Q: What does r2SCAN meta-GGA give for the MoTa/Al2O3 interface (remark: a learned potential made the glass)?
A: The work function of the separated electrode is 4.00 eV and the unrelaxed work of adhesion is 2.68 J/m².

Task: estimate the r2SCAN meta-GGA result for the NbPt/HfO2 interface (remark: a learned potential made the glass).
Answer: work function of the separated electrode 4.02 eV and unrelaxed work of adhesion 2.81 J/m²

Q: What does r2SCAN meta-GGA give for the Pt3Sb/Al2O3 interface (remark: a learned potential made the glass)?
A: The work function of the separated electrode is 4.70 eV and the unrelaxed work of adhesion is 0.347 J/m².

Q: What does r2SCAN meta-GGA give for the AlFe/ZrO2 interface (remark: a learned potential made the glass)?
A: The work function of the separated electrode is 4.09 eV and the unrelaxed work of adhesion is 2.29 J/m².

Task: estimate the r2SCAN meta-GGA result for the Ti3Be/Al2O3 interface (remark: a learned potential made the glass).
Answer: work function of the separated electrode 3.57 eV and unrelaxed work of adhesion 3.98 J/m²

Task: estimate the r2SCAN meta-GGA result for the Ta3Ti/ZrO2 interface (remark: a learned potential made the glass).
Answer: work function of the separated electrode 3.75 eV and unrelaxed work of adhesion 4.04 J/m²

Task: estimate the r2SCAN meta-GGA result for the CoTi/Al2O3 interface (remark: a learned potential made the glass).
Answer: work function of the separated electrode 3.50 eV and unrelaxed work of adhesion 2.91 J/m²

Q: What does r2SCAN meta-GGA give for the TaSi3/HfO2 interface (remark: a learned potential made the glass)?
A: The work function of the separated electrode is 4.57 eV and the unrelaxed work of adhesion is 1.81 J/m².

Task: estimate the r2SCAN meta-GGA result for the IrNb/ZrO2 interface (remark: a learned potential made the glass).
Answer: work function of the separated electrode 3.93 eV and unrelaxed work of adhesion 3.45 J/m²

Q: What does r2SCAN meta-GGA give for the Nb3Si/HfO2 interface (remark: a learned potential made the glass)?
A: The work function of the separated electrode is 3.76 eV and the unrelaxed work of adhesion is 2.67 J/m².

Q: What does r2SCAN meta-GGA give for the Al3Be/HfO2 interface (remark: a learned potential made the glass)?
A: The work function of the separated electrode is 4.13 eV and the unrelaxed work of adhesion is 2.25 J/m².

Q: What does r2SCAN meta-GGA give for Ir3Ru on amorphous HfSiO4 (remark: a learned potential made the glass)?
A: The work function of the separated electrode is 4.91 eV and the unrelaxed work of adhesion is 0.977 J/m².

Task: estimate the r2SCAN meta-GGA result for the Mg3Ta/HfSiO4 interface (remark: a learned potential made the glass).
Answer: work function of the separated electrode 3.36 eV

Q: What does r2SCAN meta-GGA give for the AgPt/ZrO2 interface (remark: a learned potential made the glass)?
A: The work function of the separated electrode is 4.33 eV and the unrelaxed work of adhesion is 0.889 J/m².

Q: What does r2SCAN meta-GGA give for the MoV/ZrO2 interface (remark: a learned potential made the glass)?
A: The work function of the separated electrode is 4.03 eV and the unrelaxed work of adhesion is 3.24 J/m².

Q: What does r2SCAN meta-GGA give for the Fe3Ta/ZrO2 interface (remark: a learned potential made the glass)?
A: The work function of the separated electrode is 4.04 eV and the unrelaxed work of adhesion is 3.02 J/m².